Calculations on a tin-on-palladium substitution (SnPd) in TiPd2 (I4/mmm, No. 139) (1 out of 18) with PET-OMAD-S (machine-learned potential) yield a substitution energy of -0.16 eV.
With HSE, we obtain for a manganese-on-cobalt substitution (MnCo) in RuCo2CuAl4 (C2/m, No. 12) (1 out of 8) a substitution energy of 2.11 eV.
Calculations on a silver-on-gold substitution (AgAu) in BaAu2Ga2 (I4/mmm, No. 139) (1 out of 10) with r²SCAN yield a substitution energy of 0.88 eV.
With PET-MAD-S 1.6 (machine-learned potential), we obtain for a tin-on-indium substitution (SnIn) (site 1 of 3) in AuInBi (P3m1, No. 156) (1 out of 12) a substitution energy of 0.23 eV.
With r2SCAN+D3(BJ), we obtain for Hg substituting for Al (site 2 of 2) in D022 NbAl3 (I4/mmm) (1 in 27) (remark: doubtful: it includes the strain energy of another functional's geometry) a substitution energy of 1.34 eV.
With r²SCAN, we obtain for Si substituting for Al in B20 PtAl (P213) (1 in 16) a substitution energy of 1.01 eV.
Calculations on a zirconium-on-titanium substitution (ZrTi) (site 2 of 3) in ScTi5Co6 (C2/m, No. 12) (1 out of 10) with r²SCAN yield a substitution energy of 0.42 eV.
Calculations on a nickel-on-zinc substitution (NiZn) in La2FeZnC (P4/mmm, No. 123) (1 out of 6) with GGA-PBEsol yield a substitution energy of 0.49 eV.
Calculations on a rhenium-on-molybdenum substitution (ReMo) in MoPt2Cu (P4/mmm, No. 123) (1 out of 8) with GGA-PBEsol yield a substitution energy of 0.41 eV.
With GGA-PBEsol, we obtain for a silver-on-zinc substitution (AgZn) in B1 ZnO (1 out of 16) (remark: doubtful) a substitution energy of 3.39 eV.
With r²SCAN, we obtain for a zirconium-on-hafnium substitution (ZrHf) (site 2 of 4) in ordered Hf4.5Ti0.5In (P4/mmm, No. 123) (1 out of 18) a substitution energy of -0.13 eV.
Calculations on Ge substituting for Ga in InGa2Al3P6 (P1) (1 in 6) with r²SCAN yield a substitution energy of 1.92 eV.